First-principles data

ZnBeSe2 (#122), Se_i center | r2SCAN with HSE06 band edges | emission width at 300 K (electron capture at charge +1) 0.32 eV
FeAsS (P21/c), O on S's site | r2SCAN with HSE06 band edges | emission width at 300 K (electron capture at charge +1) 0.20 eV